a search for hops corrected in HSE06 (with a learned potential, which alone relaxed some or all structures) run on cubic BaZrO3 in Pm-3m, ion: O, by: vacancy, directions: 1 (remark: here with no correction for the supercell's size) finished: migration barrier for O by vacancies along the easiest path, by HSE06 = 0.67 eV